crystal, case, functional, remark, reaction Gibbs energy ΔrG at 25 °C [kJ mol⁻¹], electronic energy of reaction [kJ mol⁻¹]
the aqueous reaction HCl + In(OH)2(PH2)(H2O) → PH3 + InCl(OH)2(H2O), "undissociated molecules at 1 mol/L in pure water, no explicit solvent", ωB97M-V/SMD//B3LYP-D4, checked against only a few measurements, -66.9, -64.8